DFT results

According to DFT-PBEsol, selenium-site antimony (site 4 of 6) in a sheet of Hf$_{4}$ZrS$_{4}$Se$_{6}$ (Sb doping level: 16.7%) (remark: doubtful) has a work function of 5.4 eV.
According to mBEEF, a neutral Y-on-Co antisite in YTaCo4B4 in P4/mmm (40-atom cell, from the pure elements) (remark: doubtful: it includes the strain energy of another functional's geometry) has a defect formation energy of 5.4 eV.
At the DFT-PBEsol level, a (100)-oriented surface of Ni$_{3}$Cu$_{4}$ in C2/m (d$_{slab}$ = 8.2 Å) shows a surface energy of 2.1 J/m².
At the DFT-r2SCAN level, Zn substituting for Cd in Ag2CdO4 in C2/c (1 in 4) shows a calculated widest gap near the Fermi level of 1.052 eV and a calculated gap between filled and empty levels of 1.052 eV.